DFT results

With HSE06-D3(BJ)//r2SCAN+rVV10 with a ωB97M-V cluster correction, we obtain for the etch step (*O)SiF3 + HCl(g) → *OH + SiClF3(g) (HCl breaking the last Si-O back bond; once the site has reacted with 2 HF) on α-quartz SiO₂(101̄0) at 7.6 vicinal silanol groups/nm² (1.31 nm² surface cell) (remark: not checked against measurements) an E_ads of the reactant (negative if bound) of -0.39 eV, a net energy change from isolated reactants to isolated products of 0.33 eV, a reaction energy from separated reactants to adsorbed products of 0.02 eV and a desorption energy E_des of the volatile product of 0.31 eV.